Computed values

According to DFT (r2SCAN), Ag substituting for Rh at the Σ3 (111)[1-10] symmetric tilt grain boundary in CsCl-type RhAl (substituting on the most open Rh site, one solute atom per 0.61 nm²) (remark: not checked against measurements) has an impurity segregation energy with respect to a substitutional lattice site in bulk RhAl (negative if bound) of -1.29 eV.